First-principles data

With GGA-PBEsol, we obtain for the band of the antisymmetric Si-N stretch of N bonded to Hf and two Si (one mode per cell) at the reacting site after the step N-HfCl3* + NH3 → N-HfCl2(NH2)* + HCl (earlier: HfCl4 binds at N-H and loses Cl as HCl) on β-Si3N4(0001) covered with NH2 (6.0 nm⁻²) and NH (6.0 nm⁻²) (1.5 nm² per periodic cell) (remark: not checked against measurements; the product may have lower forms) an infrared intensity (per cell, field normal to the surface) of 38 km/mol.
Calculations on the band of the scissor of NH2 bonded to Si (2 modes per cell) at the reacting site after the step N-H* + SiMe3(NMe2) → N-SiMe3* + HNMe2 on dimerized Si(100)-(2×1) slab with one Si–NH2 and one Si–H bond per dimer (all Si–NH2 on the same side of the row) (1.2 nm² per periodic cell) with r2SCAN+rVV10 (remark: not checked against measurements; this method's intensities are noisy on Si and Ge, and weak ones by twofold or more; the product may have lower forms) yield an infrared intensity (per cell, field normal to the surface) of 5.6 km/mol.
Calculations on the band of the antisymmetric Si-O stretch of O bonded to C and Si (mixed with the skeletal bend at Si bonded to C and three O; one mode per cell) at the reacting site after the step O-H* + SiPh(OMe)3 → O-SiPh(OMe)2* + MeOH on α-cristobalite SiO2(101) surface with 4.9 single silanol groups per nm² (1.6 nm² per periodic cell) with r2SCAN+rVV10 (remark: not checked against measurements; the product may have lower forms) yield an infrared intensity (per cell, field normal to the surface) of 0.3 km/mol.